DFT results

At the PET-OMat-S (machine-learned potential) level, Ca<sub>2</sub>PdNiZn (space group Imm2) (+3% biaxial strain in the (001) plane) (remark: without LO-TO splitting) shows a highest zone-center phonon frequency of 193 cm⁻¹.